Computed values

According to PBEsol, the cadmium zinc tungsten oxide CdZnW2O8 [P2] ((100) in-plane biaxial strain of +0.8%) (remark: doubtful) has a CBM effective mass of 1.74 m0.

At the PET-OMat-S (machine-learned potential) level, BiCe2Sb [R-3m] shows a lowest ω_opt(Γ) (< 0 if imaginary) of 83.34 cm^-1.

According to PBEsol+D3, GeO8Si2Sn [Immm] has a calculated minimum vertical band gap of 2.457 eV.

According to HSE06, BaO6SnSrZr [F-43m] has a calculated energy band gap of 6.48 eV.

At the HSEsol level, a sheet of AsCrSe4 (biaxial strain ε∥ = +1.5%) (remark: doubtful: the k-mesh, or the interpolation on it, may be too coarse) shows a net spin moment of 0.43 μB/atom.

According to PBEsol, the cesium tantalum niobium oxide Cs2TaNbO6 [P4/mmm] has a VRH shear modulus G of 123.5 GPa, a Young's modulus (Voigt–Reuss–Hill average) of 303.6 GPa, a c11 of 369.6 GPa, a c12 of 96.07 GPa and a c13 of 95.91 GPa.

According to r²SCAN, the hafnium zirconium nitride HfZrN2 [P-6m2] has a cell volume per atom of 11.8 A^3/atom.

At the HSE06@PBE level, CsKGe2Br6 [Pm] (-3% uniaxial strain along [100], other dimensions held) shows a calculated minimum vertical band gap of 3.952 eV.